DFT results

Calculations on Zr3PtNiZnAl3 [P-6] with DFT-PBEsol (remark: without LO-TO splitting) yield a highest-frequency Γ mode without LO–TO splitting of 356 cm⁻¹. Calculations on IrGe [P63mc] with PET-OMAD-S (machine-learned potential) (remark: without LO-TO splitting) yield a highest-frequency Γ mode without LO–TO splitting of 275 cm⁻¹. With SevenNet-0 (machine-learned potential), we obtain for CaCoCuSi2 [I-4m2] (remark: without LO-TO splitting) a highest-frequency Γ mode without LO–TO splitting of 356 cm⁻¹. Calculations on InB3P4 [P-4m2] with GFN1-xTB (tight binding) (remark: without LO-TO splitting) yield a highest-frequency Γ mode without LO–TO splitting of 707 cm⁻¹. With PET-OMat-S (machine-learned potential), we obtain for Mo2PtNiSi2 [F-43m] (remark: without LO-TO splitting) a highest-frequency Γ mode without LO–TO splitting of 330 cm⁻¹. With PET-OMat-S (machine-learned potential), we obtain for BaCuPb2 [Cmcm] (remark: without LO-TO splitting) a highest-frequency Γ mode without LO–TO splitting of 141 cm⁻¹. Calculations on Ni3AuCu2In2 [Amm2] with MACE-MPA-0 (machine-learned potential) (remark: without LO-TO splitting) yield a highest-frequency Γ mode without LO–TO splitting of 199 cm⁻¹. Calculations on Ti4Mo3 [C2/m] with SevenNet-l3i5 (machine-learned potential) (remark: without LO-TO splitting) yield a highest-frequency Γ mode without LO–TO splitting of 242 cm⁻¹. With DFT-PBEsol, we obtain for Ti3Rh6SnPb2 [Immm] (remark: without LO-TO splitting) a highest-frequency Γ mode without LO–TO splitting of 247 cm⁻¹. Calculations on Al4SiO4 [Cmc21] with SevenNet-l3i5 (machine-learned potential) (remark: without LO-TO splitting) yield a highest-frequency Γ mode without LO–TO splitting of 764 cm⁻¹. Calculations on Au5Cu4Ge2Sb [P3m1] with PET-OMat-S (machine-learned potential) (remark: without LO-TO splitting) yield a highest-frequency Γ mode without LO–TO splitting of 196 cm⁻¹. Calculations on Ga2SSeTe [Cm] with SevenNet-l3i5 (machine-learned potential) (remark: without LO-TO splitting) yield a highest-frequency Γ mode without LO–TO splitting of 295 cm⁻¹. Calculations on Sc3ZrIr2Rh2 [P4mm] with PET-OMAD-S (machine-learned potential) (remark: without LO-TO splitting) yield a highest-frequency Γ mode without LO–TO splitting of 315 cm⁻¹. Calculations on ScGaN2 [R-3m] with DFT-PBEsol (remark: without LO-TO splitting) yield a highest-frequency Γ mode without LO–TO splitting of 638 cm⁻¹. With MACE-MPA-0 (machine-learned potential), we obtain for Hf2ReMn3 [R-3m] (remark: without LO-TO splitting) a highest-frequency Γ mode without LO–TO splitting of 298 cm⁻¹. With DFT-HSE06, we obtain for Ga4AlInN6 [Cmmm] (uniaxial [001] strain of +1.6%, laterally clamped) (remark: without LO-TO splitting) a highest-frequency Γ mode without LO–TO splitting of 696 cm⁻¹.